According to r2SCAN, cubic VPbO3 (space group Pm-3m) (constrained to the BaVO3 lattice) has an electronic density of states near the Fermi level (within about 0.2 eV) of 0.339 states/eV per atom, a near-E_F spin polarization of 99.99 % and a maximum site-projected spin moment of 1.092 Bohr magnetons.
At the r2SCAN level, Ru3MnTi2 (space group P4/mmm) (constrained to the V2MnRu3 lattice) shows an electronic density of states near the Fermi level (within about 0.2 eV) of 0.641 states/eV per atom, a near-E_F spin polarization of 64.22 % and a maximum site-projected spin moment of 3.554 Bohr magnetons.
At the r²SCAN+rVV10 level, Ga2Co2Se5 (space group P-3m1) shows an electronic density of states near the Fermi level (within about 0.2 eV) of 0.174 states/eV per atom, a near-E_F spin polarization of 96.76 %, a Voigt–Reuss–Hill shear modulus of 25.29 GPa, a polycrystalline Young's modulus (Hill) of 64.21 GPa, an elastic modulus C11 of 119.8 GPa and an elastic modulus C12 of 38.56 GPa.
According to WC, In3Pt2 (space group P-3m1) (-4.5% axial strain in the [0001] direction) has an electronic density of states near the Fermi level (within about 0.2 eV) of 0.240 states/eV per atom.
According to HSE06, Mg2Y3Sn (space group P-3m1) has an electronic density of states near the Fermi level (within about 0.2 eV) of 0.442 states/eV per atom.
At the HSE03 level, orthorhombic tungsten monoboride shows an electronic density of states near the Fermi level (within about 0.2 eV) of 0.335 states/eV per atom and a ⟨v_F⟩ of 7.685 10⁵ m/s.
At the HSE06 level, Hf3Y4 (space group I4/mmm) (ε_biax = +3% in the (001) plane) (remark: doubtful: the average over energy may be far from the value at the Fermi level itself, and can even change the other way) shows an electronic density of states near the Fermi level (within about 0.2 eV) of 1.223 states/eV per atom.
According to vdW-DF, Ta4NbW5 (space group P4/mmm) has an electronic density of states near the Fermi level (within about 0.2 eV) of 0.688 states/eV per atom.